Q: What does DFT-PBEsol give for ordered Ga$_{0.5}$Al$_{1.5}$O$_{3}$ in No. 146 (under +5.4% shear between [11$\bar{2}$0] and [0001])?
A: The mean NN distance is 1.862 Å, the minimum distance from Ga to its nearest neighbors is 1.886 Å and the distance from Ga to its farthest first-shell neighbor is 2.147 Å.

Task: estimate the GFN1-xTB (tight binding) result for NbW$_{3}$S$_{7}$Se in No. 6 ((001)-plane biaxial strain: +2%) (remark: doubtful: the average over energy may be far from the value at the Fermi level itself, and can even change the other way).
Answer: density of states N(E) averaged over approximately E$_{F}$ ± 0.4 eV 0.335 states/eV per atom

Task: estimate the DFT (LDA) result for WReO$_{6}$ in No. 123 (uniaxial strain ∥ [001]: +3%).
Answer: density of states N(E) averaged over approximately E$_{F}$ ± 0.2 eV 0.172 states/eV per atom

As measured, unstrained TiO2 (brookite, Pbca) has a band gap of 3.23 eV.
Task: estimate the DFT (LDA) result for brookite titanium(IV) oxide (uniaxial strain ∥ [001]: -1%).
Answer: computed band gap E$_{g}$ 2.19 eV